Simulation summary

The complex formed by an interstitial Li atom and a N dopant on an O site in quartz (SiO2) (P3221) (charge +1, spin 1/2, about C1 symmetry, nucleus: Li with 3 O at 1.94 to 1.98 Å, 1 N at 2.00 Å and 2 Si at 2.58 Å, part of the defect, 2.0 Å from the atom with the most spin) was studied in DD-PBE0 on HSE06 geometries, where its ⁷Li isotropic hyperfine coupling constant equals -3.79 MHz, its ⁷Li dipolar hyperfine coupling T (A∥ = a_iso + 2T) equals 2.68 MHz, its nuclear quadrupole coupling constant of lithium-7 equals -0.09 MHz and its net spin within the atom's Voronoi cell equals 0.002 electrons. One impact of a neutral 15 eV Ar atom on Mo(110) with 0.5 ML O in threefold hollows, (2×1) (incident along the normal, aimed at a point 0.1 Å from the highest Mo atom, on a line that passes 1.77 Å from O 1.1 Å above the top and 1.78 Å from O 1.1 Å above the top, slab at 0 K, at the moment of the greatest force on the projectile) was studied in r2SCAN (remark: not checked against measurements; one trajectory, not a mean), where its potential energy referenced to the undisturbed surface and a distant projectile equals 10.47 eV. A C atom (bonded to H and 2 C; one of 2 alike) of intact adsorbed MgCp2 on pristine tungsten (110) substrate (coverage 0.88 per nm²) was studied in PBEsol ΔSCF on r2SCAN+rVV10 geometries (remark: its lab check passed, but had no case like this; partly dissociated, with a bond stretched by over 18%), where its binding energy of the C 1s photoemission line (zero at the Fermi level, calibrated using one measured line) equals 284.37 eV. The band of the Si-O stretch of O bonded to Si and two Y (one mode per cell) at the reacting site after the step O-H* + SiMe3(NMe2) → O-SiMe3* + HNMe2 on hydroxylated bixbyite-phase Y2O3(111) with 3.1 × 10¹⁴ bridging OH per cm² (1.9 nm² cell) was studied in PBEsol (remark: not checked against measurements; the product may have lower forms), where its per-cell infrared absorption intensity for light polarized normal to the surface equals 160 km/mol.